Calculated properties

Within r2SCAN (on a learned potential's structures, which DFT didn't relax again where its forces were small, with any size correction from that potential's own relaxations), LTT CoLa2O4 (ion: O, by: vacancy, directions: 1) (remark: here with no correction for the supercell's size) is found to have a diffusion barrier of oxygen vacancies along the easiest route of 1.04 eV. Within r2SCAN+U (on a learned potential's structures, which DFT didn't relax again where its forces were small, with any size correction from that potential's own relaxations), 1T-Li2NiO2 (remark: here with no correction for the supercell's size) is found to have a diffusion barrier of oxygen vacancies along the easiest route of 1.73 eV.